DFT results

[PBEsol] Zn2Hf5O11F2 (space group P1): PBEsol orientation-averaged coefficient of linear thermal expansion α at 300 K in the full quasiharmonic approximation = 8.6 ppm/K, PBEsol share of the thermal expansion from γ > 0 modes offset by γ < 0 modes at 300 K = 0.0 %
[PBEsol] Lu₂CdSnO₆ (space group R3): PBEsol orientation-averaged coefficient of linear thermal expansion α at 300 K in the full quasiharmonic approximation = 6.3 ppm/K, fraction of the positive thermal expansion canceled by negative-Grüneisen modes at 300 K (PBEsol) = 2 %
[PBEsol] ZnGa2GeN4 (space group I-4): PBEsol orientation-averaged coefficient of linear thermal expansion α at 300 K in the full quasiharmonic approximation = 4.2 ppm/K, PBEsol share of the thermal expansion from γ > 0 modes offset by γ < 0 modes at 300 K = 3 %
[PBEsol, fully quasi-harmonic] Al₄CO₄ (space group Cc): PBEsol orientation-averaged coefficient of linear thermal expansion α at 300 K in the full quasiharmonic approximation = 2.5 ppm/K